Calculated properties

With r²SCAN + defect scattering theory, we obtain for F incorporated on the Si sublattice in NiSi [Pnma] (remark: not checked against measurements) a direction-averaged residual resistivity per atomic percent in the dilute limit of 28.4 μΩ cm per at.%, an a-axis residual resistivity per atomic percent in the dilute limit of 26.4 μΩ cm per at.%, a b-axis residual resistivity per atomic percent in the dilute limit of 26.5 μΩ cm per at.% and a c-axis residual resistivity per atomic percent in the dilute limit of 32.3 μΩ cm per at.%.
Calculations on Cl incorporated on the Rh sublattice in Rh2Si [Pnma] (Rh site, Wyckoff 4c, nearest neighbor Si, dNN = 2.47 Å) with r²SCAN + defect scattering theory (remark: not checked against measurements) yield a direction-averaged residual resistivity per atomic percent in the dilute limit of 61.6 μΩ cm per at.%, an a-axis residual resistivity per atomic percent in the dilute limit of 66.1 μΩ cm per at.%, a b-axis residual resistivity per atomic percent in the dilute limit of 68.8 μΩ cm per at.% and a c-axis residual resistivity per atomic percent in the dilute limit of 50.1 μΩ cm per at.%.